{"formula": "CaZn2In", "sg": "P4/mmm", "xc": "PET-OMAD-S (machine-learned potential)", "lowest optical-branch frequency at the BZ center (negative for an imaginary mode) [cm-1]": 45.61}
{"formula": "In4S2Te3Se", "sg": "P1", "xc": "DFT-HSE06", "lowest optical-branch frequency at the BZ center (negative for an imaginary mode) [cm-1]": 35.21}
{"formula": "HfScAu₈Zn₂", "sg": "P1̄", "case": "P = 4.5 GPa", "xc": "MACE-MPA-0 (machine-learned potential)", "lowest optical-branch frequency at the BZ center (negative for an imaginary mode) [cm-1]": 42.95}
{"formula": "Hf₂Ta₂CN₃", "sg": "P4mm", "xc": "PET-OMat-S (machine-learned potential)", "lowest optical-branch frequency at the BZ center (negative for an imaginary mode) [cm-1]": 83.46}
{"formula": "Y₂RuCo₃", "sg": "R3̄m", "xc": "HISS", "lowest optical-branch frequency at the BZ center (negative for an imaginary mode) [cm-1]": 108.1}
{"formula": "CoRh₃O₈", "sg": "R3̄m", "xc": "r²SCAN+rVV10", "lowest optical-branch frequency at the BZ center (negative for an imaginary mode) [cm-1]": -114.5}
{"formula": "Ga3BNP3", "sg": "Cm", "case": "on the lattice of Ga3BNAs3", "xc": "DFT-PBEsol", "lowest optical-branch frequency at the BZ center (negative for an imaginary mode) [cm-1]": 85.28}
{"formula": "BeMg₃SeTeS₂", "sg": "Cm", "case": "+1.6% [010] uniaxial strain, lateral dimensions fixed", "xc": "DFT-r2SCAN", "lowest optical-branch frequency at the BZ center (negative for an imaginary mode) [cm-1]": 66.31, "average high-frequency dielectric constant": 4.570, "polarization-averaged long-wavelength refractive index": 2.138}
{"formula": "MgHfO3", "sg": "R-3", "xc": "DFT-PBEsol", "lowest optical-branch frequency at the BZ center (negative for an imaginary mode) [cm-1]": 128.0, "average high-frequency dielectric constant": 4.016, "polarization-averaged long-wavelength refractive index": 2.004, "birefringence (ne − no)": -0.151}
{"formula": "MnFe2Pd3", "sg": "P4/mmm", "case": "on the lattice of MnFe2Co3", "xc": "DFT-r2SCAN", "lowest optical-branch frequency at the BZ center (negative for an imaginary mode) [cm-1]": 92.14}
{"formula": "PdPt3Ag", "sg": "C2/c", "xc": "PET-OMat-S (machine-learned potential)", "lowest optical-branch frequency at the BZ center (negative for an imaginary mode) [cm-1]": 60.41}
{"formula": "Sc₄TiVNi₆", "sg": "C2/m", "case": "P = 10 GPa", "xc": "PET-OMAD-S (machine-learned potential)", "lowest optical-branch frequency at the BZ center (negative for an imaginary mode) [cm-1]": 63.80}
{"formula": "VRuIrGa", "sg": "F-43m", "case": "at 1.5 GPa", "xc": "MACE-MPA-0 (machine-learned potential)", "lowest optical-branch frequency at the BZ center (negative for an imaginary mode) [cm-1]": 167.8}
{"formula": "Ag₂Al", "sg": "Cmmm", "xc": "DFT-HSE06", "lowest optical-branch frequency at the BZ center (negative for an imaginary mode) [cm-1]": 71.82}
{"formula": "RhAsSe", "sg": "P2₁3", "xc": "DFT-r2SCAN", "lowest optical-branch frequency at the BZ center (negative for an imaginary mode) [cm-1]": 128.6, "average high-frequency dielectric constant": 18.74, "polarization-averaged long-wavelength refractive index": 4.329, "birefringence (ne − no)": 0.000}
{"formula": "A-type Y2O3", "sg": "P-3m1", "case": "+2.4% biaxial strain in the (0001) plane, other dimensions held", "xc": "DFT-PBEsol", "lowest optical-branch frequency at the BZ center (negative for an imaginary mode) [cm-1]": 132.8, "average high-frequency dielectric constant": 4.500, "polarization-averaged long-wavelength refractive index": 2.121, "birefringence (ne − no)": -0.028, "measured": "unstrained Y2O3 (Ia-3): electronic permittivity = 3.64, refractive index = 1.92 (average index)"}
{"formula": "stannite Cu2CdSnSe4", "sg": "I-42m", "xc": "DFT-r2SCAN", "lowest optical-branch frequency at the BZ center (negative for an imaginary mode) [cm-1]": 47.90}
{"formula": "Ga₆AlAsSb₆", "sg": "Imm2", "case": "+1% [100] uniaxial strain, lateral dimensions fixed", "xc": "DFT-r2SCAN", "lowest optical-branch frequency at the BZ center (negative for an imaginary mode) [cm-1]": 41.18}
{"formula": "Ag₂ZnHfTe₄", "sg": "I4̄", "xc": "DFT-r2SCAN", "lowest optical-branch frequency at the BZ center (negative for an imaginary mode) [cm-1]": 29.23}
{"formula": "L10 NiFe", "case": "+1.5% axial strain in the [100] direction", "xc": "optPBE-vdW", "lowest optical-branch frequency at the BZ center (negative for an imaginary mode) [cm-1]": 194.7}
{"formula": "Ga₅AlP₄Sb₂", "sg": "Pmm2", "xc": "MACE-MPA-0 (machine-learned potential)", "lowest optical-branch frequency at the BZ center (negative for an imaginary mode) [cm-1]": 52.29}
{"formula": "Bi₄O₇", "sg": "P1̄", "case": "biaxially strained by -1% in the (001) plane", "xc": "DFT-r2SCAN", "lowest optical-branch frequency at the BZ center (negative for an imaginary mode) [cm-1]": 53.69, "average high-frequency dielectric constant": 6.135, "polarization-averaged long-wavelength refractive index": 2.477}
{"formula": "ordered Sr₀.₅Ca₀.₅Ir₂Ge₂", "sg": "Cmmm", "case": "biaxially strained by +1% in the (001) plane", "xc": "DFT-PBEsol", "lowest optical-branch frequency at the BZ center (negative for an imaginary mode) [cm-1]": 74.70}
{"formula": "TiNi", "sg": "P4/nmm", "xc": "DFT-PBEsol", "lowest optical-branch frequency at the BZ center (negative for an imaginary mode) [cm-1]": 153.7}
{"formula": "moncheite (PtTe₂)", "case": "+1% [112̄0] uniaxial strain, lateral dimensions fixed", "xc": "DFT-r2SCAN", "lowest optical-branch frequency at the BZ center (negative for an imaginary mode) [cm-1]": 108.4}
{"formula": "VSn₂S₅Se", "sg": "P3m1", "case": "same cell size and shape as ZrSn₂S₅Se", "xc": "rVV10", "lowest optical-branch frequency at the BZ center (negative for an imaginary mode) [cm-1]": -128.5}
{"formula": "Mg₂ScZrAu₂Ag₂", "sg": "P4̄m2", "xc": "DFT-PBEsol", "lowest optical-branch frequency at the BZ center (negative for an imaginary mode) [cm-1]": 37.77, "ρph(300 K) in the ab plane [μΩ-cm]": 29.41, "c-axis ρe-ph at room temperature [μΩ-cm]": 25.59, "λ": 0.512, "average distance an electron travels between collisions at room temperature [nm]": 4.812}
{"formula": "SrMg₂Bi₂", "sg": "I4/mmm", "xc": "DFT-r2SCAN", "lowest optical-branch frequency at the BZ center (negative for an imaginary mode) [cm-1]": 47.98}
{"formula": "RbCdAsBr3Cl3", "sg": "P1", "xc": "DFT-PBEsol", "lowest optical-branch frequency at the BZ center (negative for an imaginary mode) [cm-1]": 28.97, "average high-frequency dielectric constant": 3.555, "polarization-averaged long-wavelength refractive index": 1.885}
{"formula": "ordered In₂S₀.₅Se₀.₅", "sg": "C2/m", "case": "biaxially strained by +1% in the (001) plane", "xc": "DFT-PBEsol", "lowest optical-branch frequency at the BZ center (negative for an imaginary mode) [cm-1]": 37.31}
{"formula": "WMoRu₃Rh₃", "sg": "Amm2", "xc": "DFT-PBEsol", "lowest optical-branch frequency at the BZ center (negative for an imaginary mode) [cm-1]": 118.9, "λ": 0.297, "average distance an electron travels between collisions at room temperature [nm]": 9.662}
{"formula": "SnCdZnO3", "sg": "P-3m1", "xc": "HISS", "lowest optical-branch frequency at the BZ center (negative for an imaginary mode) [cm-1]": -144.5}